Simulation summary

compound & method & remark & result \\
\hline
the reaction cyclo[C(CC)CCC(CH2)CHCH]* → cyclo[C(CC)CCC(CH)CHCH]* + H* on Ru(10-15) & harmonic transition-state theory on rev-vdW-DF2 & this method missed its lab check on barriers & log10 of the forward rate constant in s⁻¹ (200 °C) 6.0; log10 of the forward rate constant in s⁻¹ (300 °C) 7.2; log10 of the forward rate constant in s⁻¹ (400 °C) 8.1; log10 of the backward rate constant in s⁻¹ (300 °C, per site at unit coverages) 8.2 \\
cyclo[C(CCH)CHCHCHCHCH]* + * → cyclo[C(CCH)CCHCHCHCH]* + H* over Mo(110) & harmonic transition-state theory on r²SCAN+rVV10//rev-vdW-DF2 & the same calculation in rev-vdW-DF2 missed its lab check on barriers & log10 of the forward rate constant in s⁻¹ (200 °C) 3.1; log10 of the forward rate constant in s⁻¹ (300 °C) 4.9; log10 of the forward rate constant in s⁻¹ (400 °C) 6.1; log10 of the backward rate constant in s⁻¹ (300 °C, per site at unit coverages) 5.2; log10 of the reaction probability per collision from the gas (300 °C) 0.0 \\